{"formula": "Ge-I", "case": "substitutional carbon adjacent to substitutional nitrogen (CGe–NGe), at the measured lattice, charge -2, spin 1/2, about C1 symmetry, nucleus: Ge with 4 Ge at 2.45 to 2.53 Å, 2.53 Å from the atom with the most spin", "xc": "HSE06 hybrid DFT", "remark": "probably depends on the cell's size; rough, as it's sensitive to the k-mesh; the isotropic part lacks core polarization", "⁷³Ge A-tensor principal component with the smallest absolute value [MHz]": -19.9, "⁷³Ge hyperfine principal value A2 (ordered by magnitude) [MHz]": -20.6, "⁷³Ge A-tensor eigenvalue of largest magnitude [MHz]": -30.5}